Computed values

Formula  System  Functional  Remark  Average length of the stretching bonds [Å]
α-cristobalite SiO2(101) with 4.9 single silanols per nm²  band of the Si-O stretch of OH bonded to Si (mixed with the bend of OH bonded to Si; motion of the slab's own bonds; 2 modes per cell) at the reacting site after the step O-Mo(NMe2)3* → O-MoH(NMe2)2* + MeN=CH2 (earlier: Mo(NMe2)4 binds at O-H and loses NMe2 as HNMe2), 1.6 nm² cell  PBEsol  the product may have lower forms  1.630